Task: estimate the rev-vdW-DF2 result for a sheet of LiOH [P4/nmm] (3 layers).
Answer: conduction band minimum below the vacuum level 1.5 eV

Task: estimate the GGA-PBEsol result for the (110) surface of antifluorite potassium hexachloroplatinate(IV) (6.9 Å thick).
Answer: conduction band minimum below the vacuum level 4.9 eV

Task: estimate the r²SCAN result for the (11-20) surface of AlBN2 [P3m1] (10.0 Å film).
Answer: conduction band minimum below the vacuum level 2.2 eV

Task: estimate the PBE+D3(BJ) result for the (110) surface of NaI (sodium iodide) [Fm-3m, No. 225] (6.8 Å thick).
Answer: conduction band minimum below the vacuum level 2.4 eV
In experiments on NaI (Fm-3m), the electron affinity is 1.5 eV.

Q: What does LDA give for the (11-20) surface of CdGePAs [R3m] (4.1 Å film)?
A: The conduction band minimum below the vacuum level is 4.5 eV.

Task: estimate the r²SCAN result for the (11-20) surface of Sn4C3Ge [R3m, No. 160] (7.5 Å thick).
Answer: conduction band minimum below the vacuum level 4.2 eV

Task: estimate the PBE+D3(BJ) result for a 2D slab of Bi5SbTe9 [Cm, No. 8] (1-layer-thick film).
Answer: conduction band minimum below the vacuum level 4.3 eV

Q: What does HSE06@PBE give for a sheet of InGaSeTe [R3m] (3 layers) (remark: doubtful)?
A: The conduction band minimum below the vacuum level is 4.5 eV.

Q: What does TPSS give for the (100) surface of InGa2N3 [Cmc2_1, No. 36] (14.9 Å thick)?
A: The conduction band minimum below the vacuum level is 4.8 eV.

Task: estimate the optB88-vdW result for a 2D slab of GaAsP2Se6 [R3, No. 146] (2 ML).
Answer: conduction band minimum below the vacuum level 4.6 eV

Q: What does LDA give for the (100) surface of SnCd2Te3 [I4/mmm, No. 139] (4.4 Å thick)?
A: The conduction band minimum below the vacuum level is 4.3 eV.

Task: estimate the HSE06@PBE result for the (010) surface of baddeleyite-type NbNO [P2_1/c, No. 14] (7.5 Å thick).
Answer: conduction band minimum below the vacuum level 1.9 eV

Q: What does HSE06@PBE give for the (110) surface of α-cristobalite silica [P4_12_12, No. 92] (10.5 Å thick)?
A: The conduction band minimum below the vacuum level is 2.9 eV.
In experiments on SiO2 (amorphous), the electron affinity is 0.9 eV (300 K, approximate).

Q: What does GGA-PBE give for Cl_S (site 3 of 4) in a sheet of Mo3S4Se2 (1/12 substitution) (remark: doubtful)?
A: The conduction band minimum below the vacuum level is 3.9 eV.

Q: What does HSEsol give for a 2D slab of CdI2-type nickel dioxide (1-layer-thick film)?
A: The conduction band minimum below the vacuum level is 6.9 eV.

Q: What does PW91 give for the (100) surface of Ge5Si [Imm2] (8.1 Å film, hydrogen-capped)?
A: The conduction band minimum below the vacuum level is 3.6 eV.